Computed values

MS-PBEl run on monoclinic CdZn3S3Se(010) surface in Cm, slab thickness = 9.8 Å finished: electron affinity χ = 3.47 eV
PBEsol run on rhombohedral InGa3P3As(11-20) surface in R3m, slab thickness = 4.0 Å finished: electron affinity χ = 3.76 eV
r2SCAN+D3(BJ) run on HgZn2S3 in P21, (110) surface, 3.8 Å film finished: electron affinity χ = 3.56 eV
PBEsol run on gadolinium orthoaluminate perovskite(100) surface, slab thickness = 8.0 Å finished: electron affinity χ = 3.24 eV
HSE06 run on YSiTe3, neutral Y-site vacancy (VY) in a sheet, supercell size: 40 atoms finished: electron affinity χ = 5.83 eV
PBEsol run on monoclinic BaSiSe3(001) surface in C2/m, slab thickness = 5.3 Å finished: electron affinity χ = 2.66 eV
HSE06 run on EuTiO3Cl, (100) film, t ≈ 9 Å, outermost O atoms replaced with Se finished: electron affinity χ = 6.07 eV
PBEsol+D3(BJ) run on rhombohedral BaPbF6 (barium hexafluoroplumbate(IV)) in R-3, (11-20) surface, slab thickness = 7.4 Å finished: electron affinity χ = 5.81 eV